DFT results

| Compound | Symmetry | System | Theory | Remark | Result |
|---|---|---|---|---|---|
| (0001) surface of ruthenium carrying 4.0 Cl per nm² on the terrace | - | etch step *RuO + *Cl → RuOCl(g) (the Ru is an adatom, and takes Cl from the terrace), surface area of 1.01 nm² per cell | r2SCAN+rVV10 | - | Bader charge on the reacting Cl atom in the transition state -0.47 e |
| reaction Co(CH3N(CH3)CH2CHN(CH3)CH3)Cl* → Co(CH3N(CH3)CH2CHN(CH3)CH3)* + Cl* on Co(0001) | - | - | rev-vdW-DF2 | - | breaking Co-Cl bond distance at the TS 2.79 Å; transition-state imaginary-mode wavenumber with immobile slab atoms, sign dropped 80 1/cm; net charge on the adsorbate at the saddle point (Bader partitioning) -0.44 e; zero-point energy correction to the forward activation energy -0.01 eV |
| Si(100) (2×1) reconstructed surface with every dimer atom capped by one H | - | reaction Si-H* + HfI4 → Si-I* + HfHI3, A = 1.18 nm² per cell | r2SCAN+rVV10 | this method missed its lab check on barriers | activation barrier from the adsorbed state 1.01 eV; ΔE_TS (vs. separated reactants) 0.56 eV |
| bare β-Si3N4(0001) | - | Cl atom (bonded to Si, and to Si of the surface) of intact adsorbed SiMe3Cl, coverage 0.67 per nm² | r2SCAN+rVV10 | the surface is metastable, as it has a lower form; at best metastable, as a reacted form is lower | length of the Cl–Si bond 2.23 Å; chlorine–silicon bond distance to the surface 2.25 Å; height above the topmost non-hydrogen atom of the adsorbate-free surface 1.7 Å |
| polar orthorhombic HfO₂ (space group Pca2_1) with 12.5% of the cations replaced by In and 12.5% by Ta | - | zero stress, one Hf₂₄In₄Ta₄O₆₄ special quasirandom structure (SQS) | LDA | not checked against measurements | Hill-averaged bulk modulus 222 GPa; shear modulus G (VRH) 112 GPa |
| one Mo atom on defect-free freestanding single-layer 1H-MoTe₂ | - | adatom at its binding site | r2SCAN+rVV10 | this method missed its lab check | perpendicular distance from the mid-plane of the sheet 3.69 Å |
| bare TiN(100) | - | reaction Mo(cht)(CO)3 → C10H7MoO3* + H* (by C-H scission, with the H going to the surface's N; Mo(cht)(CO)3 = tricarbonyl(cycloheptatriene)molybdenum), 1.16 nm² cell | RPBE//r2SCAN+rVV10 | r2SCAN+rVV10 missed its lab check on barriers; the adsorbed molecule has a nearly broken bond | activation barrier from the adsorbed state 1.63 eV |
| polar orthorhombic Hf₀.₅Zr₀.₅O₂ (space group Pca2_1) with 3.12% of the cations replaced by Y and 3.12% by Ta | - | zero stress, one Hf₁₅Zr₁₅YTaO₆₄ special quasirandom structure (SQS) | r2SCAN | not checked against measurements | mean optical dielectric constant 4.87 |
| SiH₄* → SiH₃* + H* on Mo(110) already carrying 10.7 × 10¹⁴ F adatoms/cm² | - | in-plane cell area 1.12 nm² | RPBE//rev-vdW-DF2 | the layer rearranges into a higher form than its reference, and a lower one may exist; an adsorbed state may be short-lived; it may split as it lands; the layer has a lower arrangement that the search missed; the top lies below the separated reactants or products | transition-state energy relative to the adsorbed reactant -0.07 eV |
| SrHg2Sn2 | C2/m | r2SCAN structure, axes b < c < a | HSE06 | - | ρ×λ figure of merit (constant mean free path, from the isotropic average of the conductivity tensor) 43.7 ×10⁻¹⁶ Ω m² |
| HfF4(100) | - | ligand transfer F* + Al(CH3)3 → CH3* + AlF(CH3)2, which hands CH3 to a top Hf atom (originally bonded to 6 F), 1.52 nm² cell | r2SCAN+rVV10 | - | Bader charge on the reacting Hf atom in the transition state 2.81 e; Bader charge on the reacting F atom in the transition state -0.85 e; Bader charge on the reacting Al atom in the transition state 2.41 e; Bader charge on the reacting C atom in the transition state -0.54 e |
| CH₃NC(CH₃)NC* → CH₃CNCH₃* + CN* on Cu(111) | - | - | rev-vdW-DF2 | not checked against measurements | reaction energy at infinite separation of the adsorbed species 0.32 eV |
| one Fe atom on free-standing graphene with a divacancy whose 4 rim atoms are replaced by N and O in turn | - | where it lands | r2SCAN+rVV10 | this method missed its lab check | perpendicular distance from the mid-plane of the sheet 0.00 Å |
| 16-formula-unit anatase TiO₂ cell containing 1 Al_Ti and 1 Cl_O | - | most stable configuration found, fully relaxed cell, P1 symmetry, ideal anatase axes with a ≤ b | LDA | not checked against measurements; includes local shifts around the defects | avg. Ti polar shift ∥ a 0.027 Å; polar displacement parallel to b averaged over titanium sites 0.011 Å; average polar displacement of Ti along c 0.023 Å |
| (111) surface of aluminum carrying 8.2 H per nm² on the terrace | - | etch step *AlH + *H → AlH2(g) (the Al is an adatom, and takes H from the terrace), surface area of 1.10 nm² per cell | r2SCAN+rVV10 | - | zero-point correction to the activation barrier -0.06 eV |
| perovskite SrTiO3 with 1 Y for Ti and 1 interstitial H in 8 formula units | - | lowest arrangement found, stress-free, space group P1, pseudocubic axes a ≤ b ≤ c, single domain at 0 K and fixed strain | r2SCAN+rVV10 with PBEsol's Born charges and ε∞ | this method missed its lab check; the cell is polar, so this may be a frozen ferroelectric's response; omits the quantum motion that keeps real SrTiO3 non-polar | average static dielectric constant 64.2; static ε_r (E ∥ a) 68.9; total (electronic + ionic) dielectric constant along b 89.2; static relative permittivity along the c axis 34.5 |